compound & symmetry & method & ⟨dNN⟩ (O site, 4-fold coordination) [Å] \\
\hline
Cu3AgCd2Si2O4Te4 & C2 & r2SCAN meta-GGA & 2.242 \\
Cu4ZrSnO6 & Cm & r2SCAN meta-GGA & 2.052 \\
FePO & P21/c & r2SCAN meta-GGA & 2.003 \\